DFT results

According to DFT-HSE06, Ti₃V₃MoMn intermetallic in R3̄ has a calculated E_gap of 0.00 eV.

At the r2SCANh level, tetragonal scheelite BiVO₄ in I4₁/a shows a calculated E_gap of 3.24 eV.

At the TASK level, Ge₂SnTiO₆ in Fm3̄m shows a calculated E_gap of 2.73 eV.

At the DFT-HSE06 level, Mg₂RuH₆ (magnesium ruthenium hydride) in Fm3̄m (+2% axial strain in the [111] direction) shows a calculated E_gap of 4.54 eV.

According to LAK, PbZn₇O₈ (lead zinc oxide) in P3m1 ((0001)-plane biaxial strain: +1.5%) has a calculated E_gap of 1.71 eV.

According to r2SCAN+rVV10, HfTaNbWSi2 in Cm has a calculated E_gap of 0.00 eV.

According to DFT (LDA), C2H6Cd in P21/c has a calculated E_gap of 3.70 eV.

At the DFT-r2SCAN level, Mg₃Y₃ZnSi₂ (magnesium yttrium zinc silicide) in P6̄2m shows a calculated E_gap of 0.00 eV.

At the DFT-HSE06 level, Ca₂ZrPbO₆ (calcium zirconium lead oxide) in P2₁/c shows a calculated E_gap of 3.79 eV.

According to DFT (LDA), Sr2HfO4 in I4/mmm (at 15 GPa) has a calculated E_gap of 3.59 eV.

According to HSE12s, Au₂GaAsSe₄ in I4̄ has a calculated E_gap of 0.95 eV.

According to vdW-DF-cx, Mg₂CdZnO₄ (magnesium cadmium zinc oxide) in P3m1 ((0001)-plane biaxial strain: -1.2%) has a calculated E_gap of 0.77 eV.